Compound	System	Theory	Remark	Result
the reaction RuO(cymene)* → RuO* + cymene* on Ru(10-15)	cymene: p-cymene	harmonic transition-state theory on optB88-vdW//rev-vdW-DF2	the same calculation in rev-vdW-DF2 missed its lab check on barriers; the path may not begin at the reactant's pose	log10 of the reverse rate coefficient in s⁻¹ per surface site at 300 °C, for unit coverages of the reacting species 8.9
gas-phase dissociative ionization e⁻ + AlMe2(iPr) → AlMe2⁺ + iPr + 2 e⁻	-	PBE0-D3(BJ)//ωB97X-D3(BJ)	not checked against measurements	minimum energy thermochemically required for the reaction at 0 K 9.06 eV
layered hexagonal phase of Al0.75Sc0.25N with a gallium cation fraction of 8.33%, constrained to stay flat	in-plane cell vectors of the wurtzite phase's (0001) plane scaled by -1% biaxial strain, one special quasi-random Al32Sc12Ga4N48 cell	r2SCAN+rVV10	-	ECN of N 3.3; mean bond distance of N to its bonded neighbours 1.855 Å
Zr-doped BaTiO3 perovskite (4 Zr replacing Ti per 8 f.u.)	Cc structure, single quasi-random supercell, no applied stress, pseudo-cubic axes a, b, c from shortest to longest	r2SCAN+rVV10	this method missed its lab check; the cell is polar, so this may be a frozen ferroelectric's response	wavenumber of the soft transverse optical phonon polarised along a 118 cm-1; soft-mode frequency along the b axis 109 cm-1; ω_soft (E ∥ c) 109 cm-1; proportion of the ionic dielectric response along a arising from the soft phonon 0.47; soft-mode fraction of the ionic dielectric constant along b 0.23; soft-mode fraction of the ionic dielectric tensor component ε_ion,cc 0.23